Simulation summary

formula  space group  system  functional  result
(001) Al4 Ti1 surface  Immm  t_film = 14.0 Å  WC  D(E) averaged from about 0.2 eV below to about 0.2 eV above E_F 0.826 states/eV per atom
(11-20) Fe1 Ni1 surface  R-3m  t_film = 6.3 Å  DFT-PBE  D(E) averaged from about 0.2 eV below to about 0.2 eV above E_F 1.077 states/eV per atom; spin polarization around the Fermi energy -66.76 %; largest local spin magnetic moment μ_spin 2.956 μ_B